Computed values

Compound  Symmetry  Functional  Computed Eg (with SOC) [eV]
BaMg₂Au₂Ga₂ intermetallic  R3̄m  DFT (r2SCAN)  0.00
PdPt₂Zn₈ intermetallic  Immm  DFT (r2SCAN)  0.00
Na₂Tl intermetallic  C222₁  DFT (r2SCAN)  0.00
yttrium zinc telluride (Y₄ZnTe₃)  Cmmm  hybrid DFT (HSE06)  0.00
In2BiAs  I-42d  hybrid DFT (HSE06)  0.00
Ca₂Au₃In intermetallic  Imm2  DFT (r2SCAN)  0.00
yttrium zirconium antimonide (YZrSb₂)  R3̄m  r²SCAN+rVV10  0.00
LaIrSn₂ intermetallic  Cmcm  DFT (r2SCAN)  0.00
lanthanum scandium tin oxide (La₂ScSnO)  P4/mmm  DFT (r2SCAN)  0.00
Li₄Sc₃SbS₈  R3̄m  hybrid DFT (HSE06)  1.79
Y3RhIr2ZnIn2  Amm2  DFT (r2SCAN)  0.00
Mg2Hf2Zr  I4/mmm  DFT (r2SCAN)  0.00
lanthanum nickel platinum boride (LaNi₃PtB)  P6/mmm  DFT (r2SCAN)  0.00
zirconium tin carbide (Zr₆SnC)  R3̄  DFT (r2SCAN)  0.00
WCr₅Ir₆ intermetallic  P2/m  DFT (r2SCAN)  0.00
Pt₂ZrIn intermetallic  Pmmn  DFT (r2SCAN)  0.00
lanthanum magnesium antimonide (La₂MgSb₄)  P4̄m2  r²SCAN+rVV10  0.00
Sr2Au9Bi  R-3m  hybrid DFT (HSE06)  0.00
Ba₂ZnIn₃Sn₄ intermetallic  P4̄m2  DFT (r2SCAN)  0.00
In₂GaSn₂ intermetallic  C2/m  DFT (r2SCAN)  0.00
Ta₄CTe₅  C2/m  hybrid DFT (HSE06)  0.00
Hf₉TiIn₂ intermetallic  P4/mmm  DFT (r2SCAN)  0.00
Sr₂GaSnBi intermetallic  Pmmn  hybrid DFT (HSE06)  0.00
barium calcium lanthanum telluride (BaCa₂LaTe₄)  P2/m  r²SCAN+rVV10  0.00
CoPd₂Au intermetallic  R3̄m  DFT (r2SCAN)  0.00
La2TaNbN5  Cmc21  DFT (r2SCAN)  0.00
Ca₃PdAu₂Sn₃ intermetallic  P6̄2m  DFT (r2SCAN)  0.00
PuCoGeH₂  Cmcm  DFT (r2SCAN)  0.00
Pu5Ga3  I4/mcm  DFT (r2SCAN)  0.00
thallium iron iridium oxide (Tl₂FeIrO₆)  R3̄  r²SCAN+U  0.00
Nb₂Pd₉Pt intermetallic  P4/mmm  DFT (r2SCAN)  0.00
RbPb(CO₃)₂  C2/c  hybrid DFT (HSE06)  0.00